Calculated properties

Formula	Symmetry	System	Theory	Remark	Result
monoclinic HfO2	P21/c, monoclinic	substitutional Lu on the Hf site neighboring substitutional S on the O site, charge +3, at a 3-fold site of O, C1 symmetry, local vibrational mode: the highest of 2, mainly a stretch of O-S	PBEsol at r2SCAN's lattice	its lab check passed, but had no case like this	harmonic frequency 870 cm-1
tetragonal SrTiO3	I4/mcm	Tc on Ti's site, charge -1, spin 1, about C2h symmetry, nucleus: Ti with 6 O at 1.87 to 2.00 Å, 3.88 Å from the atom with the most spin, mean of 2 alike	HSE06	hardly checked against measurements for such a metal; some of the distortion may be the host's own	isotropic part of the ⁴⁷Ti hyperfine tensor -0.42 MHz; ⁴⁷Ti anisotropic hyperfine coupling b (A∥ = a + 2b) -0.54 MHz
indium gallium oxide (amorphous, 3 In per 1 Ga)	-	O atom (bonded to 4 In; 2.64 Å from the defect) at an O vacancy holding one H (charge +1; as H on metal; the missing O was bonded to 3 In and 1 Ga; nearest metals In at 2.1 Å, Ga at 2.2 Å, In at 2.2 Å, In at 2.5 Å and In at 3.4 Å)	LAK on r2SCAN geometries	such values missed their lab check; a learned potential made the glass	¹⁷O quadrupole coupling C_Q (eQV_zz/h) 2.15 MHz
Ni on an Al site at the Σ5 (310)[001] symmetric tilt grain boundary of θ-phase CuAl2	-	substituting for Al 2.3 Å from the boundary plane, one solute atom per 0.91 nm²	r2SCAN	not checked against measurements	E_seg relative to a substitutional site in bulk CuAl2 (negative if bound) -0.30 eV
zinc-blende InSb	F-43m	interstitial Pd, with the pure elements as reservoirs	rev-vdW-DF2 with HSE06 band edges	an unsure finite-size correction; a lower state may be missing; not checked against measurements	energy of defect formation with the Fermi level at the gap centre 0.47 eV; ground-state defect charge for EF − EV = Eg/2 0.00 e
silicon (100) surface in the 2×1 reconstruction with one chlorine atom bonded to each dimer atom	-	surface Si atom (bonded to 3 Si, and to C of the adsorbate; 1.9 Å below the adsorbate-free surface's top heavy atom) beside reacted ZnMe2 (split into CH3ClZn (with Cl from the slab, with no bond to the surface) and CH3 (on Si)), coverage 0.85 per nm²	r2SCAN+rVV10	other products may be lower	shortest Si-Si bond distance 2.36 angstrom; length of the longest silicon–silicon bond 2.41 angstrom; Si(surface)-C(adsorbate) bond distance 1.88 angstrom
ZrHfO4	Pc, monoclinic	substitutional Rh on the Hf site, net spin 1 μB at charge -2 and 0 μB at charge -3, in a metastable form at charge -2	HISS	the host also self-traps holes; such values missed their lab check	vertical transition energy for radiative hole capture, initial charge state -3 3.25 eV; vertical photoionisation energy for hole release from charge state -2 5.68 eV
amorphous InGaZnO4	-	reaction In-O + H2S → In-SH + H-O of one molecule with one In-O bond, at one 2.19 Å bond picked as typical, with the attacked In bonded to 6 O, and the leaving O to 4 In at angles of 108°, 112° and 139° to the bond	PBE0-D3(BJ) on r2SCAN+rVV10 geometries	a learned potential made the glass	theoretical supercell bandgap at the Γ point prior to insertion of the molecule 3.42 eV; theoretical Γ-point band gap of the supercell in the pre-reaction complex 2.95 eV
bare molybdenum (110) substrate	-	band of the bend of CH bonded to two C and two Mo (mixed with the C-C stretch of CH bonded to two C and two Mo; the 6th highest in wavenumber of 7 such; 4 modes per cell) at the reacting site before the step C5H5* + H* → CpH (earlier: CpH dissociates at a bond to H), 1.1 nm² cell	r2SCAN+rVV10	-	participation of the named motion in the band 58 %
Ge-Ge bond oxidation of Ge(GeH3)2(OH)-GeH3 (germanium cluster model) by H2O2 with HF in aqueous solution	-	3 further explicit waters, etchant at 1 mol/L, its parts already together, multistep oxidation	B3LYP-D4/C-PCM	this method missed its lab check; ωB97M-V's barriers for Ge and SiGe are far above those from measured etch rates	Gibbs energy change at 25 °C on going from the structure at the foot of the ωB97M-V barrier to the one at its top 112.6 kJ mol⁻¹
indium zinc oxide (amorphous, 1 In per 3 Zn)	-	O atom (bonded to 1 In and 2 Zn; to 1 In and 3 Zn without the defect; 3.06 Å from the defect) at an O vacancy with one H 3.0 Å away (charge -1; as H on metal; the missing O was bonded to 1 In and 3 Zn; the metals nearest to the vacant site are Zn at 1.4 Å, Zn at 1.5 Å, In at 2.1 Å, Zn at 2.5 Å and Zn at 3.2 Å)	LAK on r2SCAN geometries	such values missed their lab check; a learned potential made the glass; it may ionize in a larger cell; metals trap two of the electrons, and in HSE06 such forms are almost never as stable as charge +1	¹⁷O quadrupole coupling C_Q (eQV_zz/h) 3.20 MHz
the reactant complex of the gas-phase oxidative addition Ir(hfac)(CO) + H2O → IrH(hfac)(OH)(CO)	-	singlet; hfac: hexafluoroacetylacetonate	PW6B95-D3(BJ)//ωB97X-D3(BJ)	not checked against measurements	enthalpy change from the free reactants at 298 K -135.2 kJ mol⁻¹